Simulation summary

NbPd4 (I4/m) / optB86b-vdW (remark: doubtful: it includes the strain energy of another functional's geometry) / energy of formation: -0.37 eV/atom
cubic PtAg₇ (Fm-3m) / MS2 / energy of formation: 0.00 eV/atom
monoclinic Ca₂Ba₂SiGeSe₈ (Pm) / MACE-MPA-0 (machine-learned potential) / energy of formation: -1.35 eV/atom
monoclinic GaZn₃Pd₃Ba₃Si₂ (Cm) / r2SCAN / energy of formation: -0.52 eV/atom
rhombohedral potassium tribromide (R-3m) / LDA / energy of formation: -1.17 eV/atom
monoclinic K₅H₃F₂ (C2/m) / r2SCAN / energy of formation: -1.34 eV/atom
alpha-PbO2-type germanium oxide / LDA / energy of formation: -2.01 eV/atom; vs lab value: GeO2 (phase not stated): formation enthalpy -535 kJ/mol
monoclinic In₃Hg₂CdSb₃O₃ (Cm) / MACE-MPA-0 (machine-learned potential) / energy of formation: -0.41 eV/atom